Computed values

DFT-PBEsol predicts that the (10-11) surface of Ca2P (space group R-3m) (14.2 Å film) has a density of states within about 0.2 eV of the Fermi level of 0.550 states/eV per atom.

DFT (r2SCAN) gives SnGe (space group P3m1) a density of states within about 0.2 eV of the Fermi level of 0.118 states/eV per atom.

DFT-PBEsol gives the (110) surface of InGa (space group Pm-3m) (7.5 Å film) a density of states within about 0.2 eV of the Fermi level of 0.470 states/eV per atom.

RPBE predicts that a (010) film of FeCoB2 (about 8 Å thick (on the ordered crystal's own axes)) has a density of states within about 0.2 eV of the Fermi level of 0.761 states/eV per atom, a spin polarisation near the Fermi level of -30.41 % and a largest spin moment on one atom of 2.036 μB.